K2PaNpS4 [P2/m] by hybrid DFT (HSE06) → calculated Eg 0.00 eV
K3PuO4(OH)2·2H2O [P21/c] by r2SCAN+U → opposite-spin valence band edge below the VBM 0.15 eV, E_CBM(opposite spin) − E_CBM 0.10 eV
InBaRb₂Sb₂ [Pmc2₁], 121Sb Mössbauer spectrum by r2SCAN+rVV10 → average isomer shift relative to InSb 0.28 mm/s
Ti₃PdSe₆ [R-3] by DFT (r2SCAN) → ρλ along the worst axis 45.9 ×10⁻¹⁶ Ω m²
Mg5VRh6 [Cmmm] by DFT (r2SCAN) → volume-specific absorption cross-section σ_abs/V of a small sphere in H₂O (400–700 nm) 13 μm²/μm³, volume-specific absorption cross-section σ_abs/V of a small sphere in H₂O (700–1350 nm) 5.3 μm²/μm³
ScHBrCl [P6₃mc] by hybrid DFT (HSE06) → calculated direct band gap 3.95 eV, calculated band gap in the presence of spin-orbit coupling 3.79 eV
Mo₂TaTe₄Se₂ [R3m] by r2SCAN+rVV10 → C11 139 GPa, C12 35.2 GPa, C13 13.7 GPa, C33 41.7 GPa, C44 15.0 GPa, C14 1.2 GPa
Ni₇SiAs₂P₂ [I4/mmm] by DFT (r2SCAN) → P-site Vzz -4.47 ×10²¹ V/m², asymmetry parameter of the electric field gradient at P 0.00